DFT results

According to DD-r²SCAN + one-dimensional multiphonon theory with HSE06 coupling, Pt in an interstitial position (Ptᵢ) in gallium arsenide (M_tot = 1 μ_B at q = +1, M_tot = 0 μ_B at q = 0) (remark: from an extrapolated curve; near or past the s-wave limit, so it only shows fast capture; such values missed their lab check badly, and real capture can be far faster) has a direct multiphonon-emission cross section for valence-band hole capture at 300 K, q = 0 of 1.4e-13 cm².
According to r²SCAN+rVV10, a single Nb atom adsorbed at the B step edge (triangular microfacet) of Ir(111) (remark: this method missed its lab check on metal adatoms; the program warned about an electronic state) has an E_ads at the step foot (vs. free atom, negative = bound) of -8.140 eV.